1. monoclinic lanthanum oxyorthosilicate, germanium incorporated on the silicon sublattice, 1 in 4: PBEsol lattice constant a 9.335 Å, lattice constant b 7.511 Å, lattice constant c 6.990 Å, mean distance from the doped site to its 4 nearest neighbours 1.758 Å, change in volume per atom 0.945 %
2. O3-type sodium chromium disulfide, neutral sodium vacancy, 28-atom cell, from the pure elements: PET-OMat-S (machine-learned potential) formation energy 1.86 eV
3. MgPb (space group C2/m), (001) surface, 16.1 Å film: PBE surface energy 0.35 J/m2
4. NiP2SnSe6 (space group C2), sheet, 2 layers: rev-vdW-DF2 net magnetic moment 0.16 μB/atom
5. hafnium zirconium carbide (Hf2ZrC3) (space group P-3m1), (10-10) face, 5.7 Å film: PBE density of states within about 0.2 eV of the Fermi level 0.668 states/eV per atom
6. (110)-oriented rocksalt sodium bromide surface, 6.3 Å film: HSE06 ionization energy 6.61 eV
7. (100)-oriented rutile titanium dioxide surface (space group P4_2/mnm), 11.5 Å film: r2SCAN (remark: doubtful: it includes the strain energy of another functional's geometry) surface energy 1.00 J/m2; vs measured: TiO2 (rutile, P42/mnm): mean surface energy = 2.2 J/m² (calorimetry)
8. (001)-oriented orthorhombic calcium chloride surface (space group Pnnm), 10.3 Å film: optB88-vdW ionization energy 6.76 eV
9. bcc Fe (space group Im-3m), (110) surface, 17.7 Å film: PBEsol density of states within about 0.2 eV of the Fermi level 1.030 states/eV per atom, spin polarisation near the Fermi level 30.65 %, largest spin moment on one atom 2.442 μB
10. titanium tantalum aluminum carbide (TiTaAlC) (space group P-3m1), neutral carbon vacancy (next to 6 Ta), 32-atom cell, from the pure elements: PBE (remark: doubtful: it includes the strain energy of another functional's geometry) formation energy 2.74 eV
11. GST124 (space group R3m), silver incorporated on the germanium sublattice, 1 in 4: SCAN (remark: doubtful: it includes the strain energy of another functional's geometry) substitution energy 0.17 eV
12. niobium boride (Nb3B2) (space group P4/mbm), tungsten incorporated on the niobium sublattice (6-fold site), 1 in 18: LDA (remark: doubtful: it includes the strain energy of another functional's geometry) substitution energy 0.45 eV
13. copper mercury bromide (Cu2HgBr4) (space group I-42m), silver incorporated on the mercury sublattice, 1 in 5: LDA calculated widest gap near the Fermi level 0.209 eV, calculated gap between filled and empty levels 0.000 eV
14. strontium magnesium selenide (SrMgSe2) (space group R-3m), rubidium incorporated on the strontium sublattice, under -1.5% of biaxial strain in the (0001) plane ({111} on the underlying cubic axes), 1 in 7: PBE+D3 (remark: doubtful: it includes the strain energy of another functional's geometry) substitution energy 3.05 eV
15. Se3TeZn4 (space group P-43m): HSE06@PBE calculated band gap 2.05 eV
16. SSe3Sn3Te2, sheet: LDA (remark: doubtful) electron affinity 5.57 eV